Simulation summary

crystal	system	method	remark	result
bare TiN(100)	C atom (bonded to 3 H and O) of intact adsorbed SiMe3(OMe), coverage 0.86 per nm²	r2SCAN on r2SCAN+rVV10 geometries	-	initial-state Bader charge of C (no core hole) 0.42 e
Si(001)/SiO$_2$/Hf$_{0.5}$Zr$_{0.5}$O$_2$ stack	mean line of the regular Si atoms inside the amorphous SiO2 on the channel's lower face in a stack	r2SCAN ΔSCF on HSE06 geometries	one small model of the interface; includes this model's interface dipole	Si 2p binding energy relative to the Si valence band maximum, calibrated to one measured line 103.29 eV
B-La co-doped wurtzite AlN with 8.33% B and 8.33% La on the cation sites	stress-free, Al$_{40}$B$_4$La$_4$N$_{48}$ SQS supercell, one configuration, monodomain	LDA	the same calculation in r2SCAN+rVV10 missed its lab check	d$_{33}$ 8.5 pm/V; d$_{31}$ -3.7 pm/V; d$_{15}$ -5.8 pm/V; film piezoelectric modulus d33,f under substrate clamping, along c 5.67 pm/V
Si(111), with one H on each top Si atom	band of the N-C stretch of CH3 bonded to N (mixed with the C-C stretch of CH3 bonded to C; 3 modes per cell) at the reacting site after the step Si-H* + Hf(NEtMe)4 → Si-Hf(NEtMe)3* + HNEtMe, 1.2 nm² cell	rev-vdW-DF2	the product may have lower forms	intensity-weighted mean harmonic frequency 962 cm⁻¹
Co at the Σ7 (21-30)[0001] symmetric tilt grain boundary in hcp Ru	substituting for Ru, 1.64 solute atoms per nm²	PBEsol + Landauer transport	the same calculation in r2SCAN missed its lab check on pure metals' clean boundaries; what a magnetic solute adds depends strongly on the functional; the functionals differ on the solute's moment; may not be converged	spin-up channel area-specific resistance 1.13 fΩ m²; spin-down areal resistance 1.16 fΩ m²
the gas-phase dissociation MoF3(NH2) → MoF2(NH2) + F	-	B2GP-PLYP-D3(BJ)//ωB97X-D3(BJ)	not checked against measurements	D_0 4.57 eV
GeH$_2$(OH$_2$) → GeH(OH$_2$) + H (gas phase)	-	ωB97M-V//ωB97X-D3(BJ)	not checked against measurements	D_0 2.98 eV
the aqueous equilibrium [FeCl2(H2O)4] + Cl⁻ ⇌ [FeCl3(H2O)3]⁻ + H2O	-	ωB97M-V/SMD//B3LYP-D4 with 12 explicit outer waters	this method missed its lab check; the method's mean absolute error on like measurements is 1.8 log units	binding constant expressed as log10 K at 25 °C -1.9; standard molar Gibbs energy of reaction at 25 °C 10.7 kJ mol⁻¹